First-principles data

Crystal  Symmetry  Functional  Density of states within about 0.4 eV of the Fermi level [states/eV per atom]
intermetallic RuIr3  No. 12  DFT-HSE06  0.681
YTaGe  I4/mmm  DFT-r2SCAN  0.810